Q: What does r2SCAN give for H4MnNS6Sb3 in R3, rhombohedral?
A: The calculated band gap is 1.58 eV.

Q: What does optB88-vdW give for Cd3OSn in Pm-3m, cubic (on the lattice of Ca3SnO)?
A: The density of states within about 0.2 eV of the Fermi level is 0.477 states/eV per atom, the elastic constant C11 is 47.21 GPa, the elastic constant C12 is 45.98 GPa and the elastic constant C44 is -6.91 GPa.

Task: estimate the r2SCAN+rVV10 result for ordered SnReSe2.5Te1.5 in P3m1, trigonal (at 4 GPa) (remark: doubtful: the average over energy may be far from the value at the Fermi level itself, and can even change the other way).
Answer: density of states within about 0.4 eV of the Fermi level 0.533 states/eV per atom

Task: estimate the TASK result for AlFe2Mn in I4/mmm, tetragonal.
Answer: largest spin moment on one atom 3.799 μB

Q: What does HSE06@PBE give for ordered W0.75Mo0.25Se1.5Te0.5 in Pmm2, orthorhombic?
A: The calculated band gap is 1.28 eV.

Q: What does r2SCAN+D3(BJ) give for BiF6NO2 in Cmmm, orthorhombic?
A: The energy of formation is -1.43 eV per atom.

Q: What does rVV10 give for BrISn in Pnma, orthorhombic (on the lattice of SnClI)?
A: The bulk modulus is 29 GPa.

Task: estimate the r2SCAN+rVV10 result for C4H5BrClN3 in P-1, triclinic (at 0.5 GPa) (remark: doubtful).
Answer: hole mass (harmonic mean over directions) 1.462 m_e

Task: estimate the r2SCAN result for stannite-type CdCu2Se4Sn.
Answer: lattice constant a 5.856 Å, lattice constant c 11.47 Å, density 5.691 g/cm³, mean distance to the nearest neighbour 2.473 Å, shortest distance from Sn to its first shell of neighbours 2.584 Å and longest distance from Sn to its first shell of neighbours 2.584 Å
Measurements on it find a = 5.832 Å (tetragonal) and a density of 5.76 g/cm³ (tetragonal).

Task: estimate the AM05+U result for CoCuF6Rh in P312, trigonal.
Answer: hole mass (harmonic mean over directions) 3.508 m_e and largest spin moment on one atom 2.785 μB

Q: What does r2SCAN give for vacancy-ordered double perovskite Rb2SeBr6 in Fm-3m?
A: The Poisson's ratio (Hill average) is 0.272, the longitudinal speed of sound in a polycrystal is 2.461 km/s, the transverse speed of sound in a polycrystal is 1.378 km/s and the elastic Debye temperature is 141.9 K.

Task: estimate the r2SCAN+SOC result for Cu4Pd5 in I4/mmm, tetragonal (-1% biaxial strain in the (100) plane).
Answer: calculated band gap 0.00 eV